According to PET-MAD-S 1.6 (machine-learned potential), SnHfS<sub>4</sub> (#74) (remark: without LO-TO splitting) has a highest-frequency Γ mode without LO–TO splitting of 334 cm-1. According to PET-OMat-S (machine-learned potential), MnSiSb2 (P3m1) (remark: without LO-TO splitting) has a highest-frequency Γ mode without LO–TO splitting of 334 cm-1. At the PET-OMat-S (machine-learned potential) level, AlSc<sub>2</sub>N<sub>3</sub> (#15) (remark: without LO-TO splitting) shows a highest-frequency Γ mode without LO–TO splitting of 676 cm-1. According to DFT-PBEsol, SnGeSSe (#160) (remark: without LO-TO splitting) has a highest-frequency Γ mode without LO–TO splitting of 204 cm-1. According to PET-MAD-S 1.6 (machine-learned potential), Ga<sub>5</sub>PAs<sub>2</sub>Sb<sub>2</sub> (#44) (remark: without LO-TO splitting) has a highest-frequency Γ mode without LO–TO splitting of 337 cm-1. At the MACE-MPA-0 (machine-learned potential) level, VTaP<sub>2</sub> (#44) (remark: without LO-TO splitting) shows a highest-frequency Γ mode without LO–TO splitting of 382 cm-1. At the DFT-PBE level, WMoC (P21/c) (remark: without LO-TO splitting) shows a highest-frequency Γ mode without LO–TO splitting of 711 cm-1. At the PET-MAD-S 1.6 (machine-learned potential) level, SnGe<sub>4</sub>Si (#156) (remark: without LO-TO splitting) shows a highest-frequency Γ mode without LO–TO splitting of 378 cm-1. At the PET-OMAD-S (machine-learned potential) level, InAgHf<sub>4</sub> (#12) (remark: without LO-TO splitting) shows a highest-frequency Γ mode without LO–TO splitting of 167 cm-1. According to SevenNet-0 (machine-learned potential), Nb<sub>3</sub>TaN<sub>4</sub> (#44) (remark: without LO-TO splitting) has a highest-frequency Γ mode without LO–TO splitting of 509 cm-1. At the PET-OMat-S (machine-learned potential) level, NbTaSc<sub>2</sub>N<sub>4</sub> (#187) (remark: without LO-TO splitting) shows a highest-frequency Γ mode without LO–TO splitting of 691 cm-1. At the DFT-PBEsol level, WHfC (#156) (remark: without LO-TO splitting) shows a highest-frequency Γ mode without LO–TO splitting of 659 cm-1. According to PET-OMat-S (machine-learned potential), CdPbTe<sub>2</sub> (#166) (remark: without LO-TO splitting) has a highest-frequency Γ mode without LO–TO splitting of 107 cm-1. At the SevenNet-0 (machine-learned potential) level, Sn<sub>4</sub>CuAu<sub>3</sub> (#12) (remark: without LO-TO splitting) shows a highest-frequency Γ mode without LO–TO splitting of 146 cm-1. At the EAM (force field) level, Fe2PtNi9 (P-3m1) (remark: without LO-TO splitting) shows a highest-frequency Γ mode without LO–TO splitting of 317 cm-1. At the Stillinger-Weber (force field) level, ZnCd<sub>3</sub>Se<sub>4</sub> (#8) (remark: without LO-TO splitting) shows a highest-frequency Γ mode without LO–TO splitting of 303 cm-1.